When Cd2Hg4SSe5 [P1, #1] is calculated with SOGGA11, the heat of formation is -0.36 eV/atom. When a neutral O interstitial in LiScPb2O6 [R3] (40-atom cell) is calculated with DFT-PBEsol, the calculated width of the largest electronic gap close to E_F is 0.678 eV and the calculated HOMO-LUMO energy gap ΔE_HL is 0.678 eV. We ran r²SCAN+SOC on a neutral copper vacancy defect in Al2CuPt2Ru [P-4m2, #115] (24-atom simulation cell) and found that its mean density of states in a window of roughly ±0.4 eV centred on E_F is 0.679 states/eV per atom. When Bi2OS2 [P4/nmm, #129] is calculated with r²SCAN+D3(BJ), the median optical transition energy is 3.351 eV. We ran PBEsol+DMFT on the Cs2F4V(0 0 1) surface [I4/mmm, #139] (thickness t = 14.6 Å) (remark: not the ground state) and found that its largest lasting magnetic moment of any d shell in the paramagnetic regime is 2.966 μ_B and its largest instantaneous d-shell magnetic moment is 3.001 μ_B. When a neutral bismuth-on-silver antisite (site 5 of 7) in Ag14AuBi [Amm2, #38] (pure-element reservoirs, 32-atom supercell) is calculated with PET-OMAD-S (machine-learned potential), the ΔE_f is 0.38 eV. We ran PET-OMat-S (machine-learned potential) on a neutral C interstitial in Nb4IrPd3Si4 [Pm] (24-atom cell, from the pure elements) and found that its ΔE_f is 1.99 eV. When a 2D slab of I2S2Zr [C2/m, #12] (layer count 1) is calculated with HSE06+D3, the nearest-neighbor distance averaged over all atoms is 2.511 Å, the height difference Δz between the highest and lowest atoms is 3.953 Å, the lattice parameter a is 7.299 Å and the b-axis lattice constant is 12.37 Å. We ran DFT-HSE06 on BaBi2Li2SrTe6 [Pm, #6] and found that its average bond length from Ba to its 10 closest atoms is 3.672 Å and its average bond length from Sr to its 10 closest atoms is 3.606 Å. When a zinc-on-copper substitution in CuH2K [I-42d, #122] (site fraction 1/8) is calculated with DFT-HSE06 (remark: doubtful: it includes the strain energy of another functional's geometry), the substitutional energy is 2.15 eV. We ran DFT-HSE06 on the (101) surface of Zr4NbGa3 [I4/mcm] (9.4 Å film) (remark: doubtful: it includes the strain energy of another functional's geometry) and found that its surface energy is 1.93 J/m2. We ran DFT-HSE06 on N substituting for O in FrYO2 [P63/mmc] (1 in 16) (remark: doubtful) and found that its calculated width of the largest electronic gap close to E_F is 1.958 eV.